Na2CaNI (space group P4/mmm), +3% uniaxial strain along [100] by PBE+D2 => volume 22.2 Å³/atom